{"compound": "[1-10]-axis Σ11 (332) symmetric tilt CSL boundary with silicon solute atoms in body-centred cubic tungsten", "system": "GB solute coverage = 1.06 atoms nm⁻²", "method": "DFT-PBEsol", "remark": "the same calculation in r2SCAN missed its lab check", "min. E_seg, E(most stable segregation site) − E(most stable site in bulk W) [eV]": -1.09}